Simulation summary

With DFT (r2SCAN), we obtain for monoclinic KSrScSi2O7 [No. 14] a band-gap shift per unit pressure of 52.9 meV/GPa, a computed V(dE_g/dV) of -5.14 eV, a computed direct-gap volume deformation potential a_V of -5.14 eV and a bulk modulus of 97.2 GPa.

Calculations on rhombohedral Cs2B12Cl12 [No. 148] with DFT (r2SCAN) yield a band-gap shift per unit pressure of 106 meV/GPa, a computed V(dE_g/dV) of -0.69 eV, a computed direct-gap volume deformation potential a_V of -0.69 eV and a bulk modulus of 6.5 GPa.